DFT results

When a neutral O self-interstitial (O_i) in Hg2Zn2OF6 (space group Fd-3m) (44 atoms per supercell) is calculated with r2SCAN, the largest shift of a host atom is 0.695 Å. We ran r²SCAN+rVV10 on the (001) surface plane of WTiO4 (tungsten titanium oxide) (space group P21) (film 5.1 angstroms in thickness) and found that its surface energy is 1.83 J/m². When Ta2Nb2As3P5 (space group P1) is calculated with PBEsol, the transverse speed of sound in a polycrystal is 3.744 km/s and the elastic Debye temperature is 485.6 K. We ran PET-MAD-S 1.6 (machine-learned potential) on a sheet of Mo2ReS4Se2 (space group Cm) (1 layer) (remark: doubtful: it includes the strain energy of another functional's geometry) and found that its formation energy is -0.72 eV per atom.